Calculated properties

compound, symmetry, system, functional, remark, total energy with respect to the P4/nmm configuration with 17% unlike-atom pairs [meV/atom]
CoIr, P4/nmm, P4/nmm order with 50% unlike pairs, PW91, doubtful: it includes the strain energy of another functional's geometry, -1.262